r²SCAN predicts that InHg2AuTe4 (space group I-42m) has a single-crystal elastic constant C44 of 21.77 GPa, a ν_H of 0.347, a polycrystalline longitudinal sound velocity of 2.951 km/s, a transverse acoustic velocity v_T in polycrystalline form of 1.429 km/s and an elastic Debye temperature θ_D of 147.0 K. GGA-PBEsol predicts that PbCdP2 (space group I-42d) has a single-crystal elastic constant C44 of 34.34 GPa, a ν_H of 0.308, a polycrystalline longitudinal sound velocity of 3.890 km/s, a transverse acoustic velocity v_T in polycrystalline form of 2.049 km/s and an elastic Debye temperature θ_D of 228.6 K. PET-OMat-S+D3(BJ) (machine-learned potential) predicts that Ca4AsBiO (space group I4mm) has a single-crystal elastic constant C44 of 34.12 GPa, a ν_H of 0.198, a polycrystalline longitudinal sound velocity of 4.762 km/s, a transverse acoustic velocity v_T in polycrystalline form of 2.923 km/s and an elastic Debye temperature θ_D of 331.9 K. PET-OMAD-S (machine-learned potential) gives BaAl2SiSn (space group P3m1) a single-crystal elastic constant C44 of 9.13 GPa, a ν_H of 0.367, a polycrystalline longitudinal sound velocity of 3.893 km/s, a transverse acoustic velocity v_T in polycrystalline form of 1.783 km/s and an elastic Debye temperature θ_D of 201.1 K. PET-OMat-S (machine-learned potential) predicts that BGa2As2Sb (space group P3m1) has a single-crystal elastic constant C44 of 39.02 GPa, a ν_H of 0.227, an empirically estimated Vickers hardness of 6.849 GPa, a polycrystalline longitudinal sound velocity of 4.914 km/s, a transverse acoustic velocity v_T in polycrystalline form of 2.920 km/s and an elastic Debye temperature θ_D of 343.8 K. PET-MAD-S 1.6 (machine-learned potential) gives AuMgBa2 (space group P4/mmm) a single-crystal elastic constant C44 of 17.29 GPa, a ν_H of 0.287, a polycrystalline longitudinal sound velocity of 2.613 km/s, a transverse acoustic velocity v_T in polycrystalline form of 1.429 km/s and an elastic Debye temperature θ_D of 144.0 K. PET-MAD-S 1.6 (machine-learned potential) gives SnGe3Pb8 (space group P3m1) a single-crystal elastic constant C44 of 12.50 GPa, a ν_H of 0.336, a polycrystalline longitudinal sound velocity of 2.754 km/s, a transverse acoustic velocity v_T in polycrystalline form of 1.368 km/s and an elastic Debye temperature θ_D of 138.1 K. MACE-MPA-0 (machine-learned potential) predicts that ZrNbGe2As2 (space group P4mm) has a single-crystal elastic constant C44 of 67.90 GPa, a ν_H of 0.268, a polycrystalline longitudinal sound velocity of 5.753 km/s, a transverse acoustic velocity v_T in polycrystalline form of 3.240 km/s and an elastic Debye temperature θ_D of 410.8 K. PET-MAD-S 1.6 (machine-learned potential) predicts that AgBa2LiAs2 (space group P-6m2) has a single-crystal elastic constant C44 of 28.98 GPa, a ν_H of 0.207, a polycrystalline longitudinal sound velocity of 3.960 km/s, a transverse acoustic velocity v_T in polycrystalline form of 2.406 km/s and an elastic Debye temperature θ_D of 262.2 K. SevenNet-0 (machine-learned potential) gives Ca3SrS4 (space group R-3m) a single-crystal elastic constant C44 of 33.77 GPa, a ν_H of 0.272, a polycrystalline longitudinal sound velocity of 5.798 km/s, a transverse acoustic velocity v_T in polycrystalline form of 3.246 km/s and an elastic Debye temperature θ_D of 370.8 K. PET-OMAD-S (machine-learned potential) predicts that ZrCaO3 (space group R3c) has a single-crystal elastic constant C44 of 73.94 GPa, a ν_H of 0.289, a polycrystalline longitudinal sound velocity of 7.276 km/s, a transverse acoustic velocity v_T in polycrystalline form of 3.960 km/s and an elastic Debye temperature θ_D of 558.9 K. DFT-LDA gives HgCd3S2Se2 (space group R3m) a single-crystal elastic constant C44 of 14.35 GPa, a ν_H of 0.373, a polycrystalline longitudinal sound velocity of 3.688 km/s, a transverse acoustic velocity v_T in polycrystalline form of 1.659 km/s and an elastic Debye temperature θ_D of 187.9 K.